Calculated properties

* rhodium thermal ALD on Rh(100), metal precursor [RhCl(CO)2]2, co-reactant H2, doses: 10 Pa for 2 s then 100 Pa for 10 s, with 5 s purges: a mean-field microkinetic model on RPBE//rev-vdW-DF2 (worse than guessing on published processes) (remark: this model missed its lab check; the model has no sink for the precursor's carbon, so any that stays limits growth) lowest temperature of the ALD window (scanned from 50 to 400 °C) 50 °C
* thermal ALD of Co on Co(0001) from Co(acac)2, then HCOOH, doses: 10 Pa for 2 s then 100 Pa for 10 s, with 5 s purges, acac: acetylacetonate: a mean-field microkinetic model on rev-vdW-DF2 (worse than guessing on published processes) (remark: this model missed its lab check; may miss an oxide, with no Hubbard U; the model has no sink for the precursor's carbon, so any that stays limits growth; saturation is unsure, as dense layers rebuild the surface; the precursor may go on decomposing, so the real window may end far lower; the film may be impure) lowest temperature of the ALD window (scanned from 50 to 400 °C) 325 °C
* thermal atomic layer deposition of iridium from Ir(cod)Cp and O2 on the Ir(211) surface, doses: 10 Pa for 2 s then 100 Pa for 10 s, with 5 s purges, cod: 1,5-cyclooctadiene: a mean-field microkinetic model on r²SCAN+rVV10//rev-vdW-DF2 (worse than guessing on published processes) (remark: this model missed its lab check; every site acts as a step edge in the model; the precursor already loosens a ligand as it lands; the model has no sink for the precursor's carbon, so any that stays limits growth; crowding rests on a rough rule) lowest temperature of the ALD window (scanned from 50 to 400 °C) 325 °C
* thermal ALD of NiSi on Ni/Si-terminated NiSi(010) (axes b < a < c) from Ni(CH2CHCH2)2, then SiH4, doses: 10 Pa for 2 s then 100 Pa for 10 s, with 5 s purges: a mean-field microkinetic model on r²SCAN+rVV10//rev-vdW-DF2 (worse than guessing on published processes) (remark: this model missed its lab check; growth from the precursor alone may be false; the precursor already loosens a ligand as it lands; the model has no sink for the precursor's carbon, so any that stays limits growth; saturation is unsure, as dense layers rebuild the surface; near this end, the deposit may be partly another silicide or the metal) lowest temperature of the ALD window (scanned from 50 to 400 °C) 50 °C